Calculations on Pb3Cs2F8 (C2/m, #12) with r2SCAN shifted to the HSE06 gap yield a direct absorption onset at α = 1 μm⁻¹ of 5.31 eV, a calculated E_onset − Eg of 0.84 eV, a direct absorption onset at α = 10 μm⁻¹ of 5.89 eV, an absorption coefficient at 589 nm from direct transitions of 0.00 per μm and an ideal solar cell efficiency η (thickness L = 0.5 μm, direct absorption) of 0.0 %.
Calculations on Tl2Sc2PaS6 (C2/m) with r2SCAN+rVV10 yield a hole effective mass along the b axis of 17 m₀, an effective hole mass along a direction 7° from the a axis of 22 m₀ and a hole mass 7° off the ab-plane normal of 47 m₀.
Calculations on BiSb9 (Cm, #8) with r2SCAN+rVV10 yield a mean Bader basin volume V_Bader of Bi of 31.6 Å^3 and a mean Bader basin volume V_Bader of Sb of 31.2 Å^3.
With r2SCAN, we obtain for ZnRh5Mg4 (P4/mmm, #123) a mean Bader charge on magnesium atoms of 1.59 e, a mean Bader charge on rhodium atoms of -1.35 e and a mean Bader charge on zinc atoms of 0.41 e.